Computed values

Task: estimate the DFT-r2SCAN result for WMoB4 in R3m.
Answer: formation energy -0.40 eV/atom

Task: estimate the r2SCAN+D4 result for ZrBr2 in No. 194.
Answer: formation energy -1.51 eV/atom
Measurements on ZrBr2 (phase not stated) find a formation enthalpy of -404.6 kJ/mol.